| compound | symmetry | functional | remark | highest zone-center phonon frequency [cm-1] |
|---|---|---|---|---|
| VMnKF₆ | #149 | PBEsol | without LO-TO splitting | 486 |
| Au₂PdLa₃Mg₃ | #189 | PBEsol | without LO-TO splitting | 253 |
| NiIrTiSc | #216 | PBEsol | without LO-TO splitting | 283 |
| LaRhPdIn2 | P4/nmm | PET-OMAD-S (machine-learned potential) | without LO-TO splitting | 209 |
| Al₂Ga₂Mn₃ | #12 | SevenNet-l3i5 (machine-learned potential) | without LO-TO splitting | 346 |
| Te₂As₂S | #2 | rVV10 | without LO-TO splitting | 286 |
| Al₃NiRh₂Zr₂Hf | #38 | PBEsol | without LO-TO splitting | 318 |
| Bi₂Sn₂Cu₃Au | #156 | PBEsol | without LO-TO splitting | 227 |
| MgLu2TiO6 | P21/c | SevenNet-l3i5 (machine-learned potential) | without LO-TO splitting | 679 |
| VCa₂O₄ | #55 | PET-OMat-S (machine-learned potential) | without LO-TO splitting | 682 |
| Sc2Mo2C3 | C2/m | PET-OMat-S (machine-learned potential) | without LO-TO splitting | 666 |
| Sn₂Zn₂CaBa | #164 | PBEsol | without LO-TO splitting | 194 |